Computed values

crystal, symmetry, theory, result
Mg2InO2(BO3), Pbam, r2SCAN meta-GGA, density 4.53 g/cm³; energy above competing phases 4 meV/atom; cohesive energy 5.52 eV/atom
KAsF6, R-3, r2SCAN meta-GGA, electronic permittivity 1.91
In3NbMo2S6, P-62m, "r²SCAN, from the optical spectrum", plasma energy of the free electrons 4.73 eV
K2TlBi2, Pnma, r²SCAN+rVV10, volume 38.8 Å³/atom